* MgIn2S4 (100) on SrWO4 (001): r²SCAN+rVV10 separation work 0.614 J m-2, shortest distance across the interface 2.32 Å, dipole potential step across the interface 1.77 eV
* NaHoS2 (10-14) on PtP2 (110), fit 2: r²SCAN+rVV10 separation work 0.754 J m-2, shortest distance across the interface 2.16 Å, dipole potential step across the interface -1.40 eV
* F-43m VFeSb(110) on P21/c HfO2(10-1): r²SCAN+rVV10 separation work 1.58 J m-2, shortest distance across the interface 1.79 Å, dipole potential step across the interface 0.515 eV
* P63/mmc TiSe(10-10) on P2/c YTaO4(11-1): r²SCAN+rVV10 shortest distance across the interface 2.02 Å, dipole potential step across the interface 0.450 eV
* WO3 (001) covered by NdPt2 (100): r²SCAN+rVV10 with HSE06 band edges (remark: this method failed a lab check: a barrier's change between two metals on one substrate; 4f levels left out) Schottky barrier Φn -0.744 eV, Schottky barrier Φp 2.41 eV
* PrPd2As2 in I4/mmm, (104) slab: DFT (r2SCAN) surface energy per unit area 0.77 J m-2
* junction between β-Al0.75In0.5Ga0.75O3 and β-Al1.25In0.25Ga0.5O3, coherently strained to (010)-oriented β-Al1.25In0.25Ga0.5O3: a dielectric-dependent hybrid + spin-orbit coupling CBO (second layer relative to the first layer) 0.862 eV, computed band gap of the first layer 4.94 eV, computed band gap of the second layer 6.03 eV
* Pm-3m Ti3AlC(100) on Pnma SrCaSi(001): r²SCAN+rVV10 with HSE06 band edges (remark: this method failed a lab check: a barrier's change between two metals on one substrate) Schottky barrier Φn 0.368 eV, Schottky barrier Φp 0.474 eV
* Fe4N (100) on Ba3GeO (010): r²SCAN+rVV10 shortest distance across the interface 1.91 Å, dipole potential step across the interface 1.93 eV
* InTaO4 (010) on Ca2Al2O5 (010): r²SCAN+rVV10 separation work 1.96 J m-2, shortest distance across the interface 1.85 Å, dipole potential step across the interface -0.289 eV
* AlP (110)/K2Pt (111) interface, fit 2: r²SCAN+rVV10 with HSE06 band edges VBO (film relative to the substrate) -1.50 eV, CBO (film relative to the substrate) -1.05 eV
* Fm-3m LaSb(100) on Fm-3m Al(100): r²SCAN+rVV10 separation work 1.07 J m-2, shortest distance across the interface 2.84 Å, interfacial contact potential -0.549 eV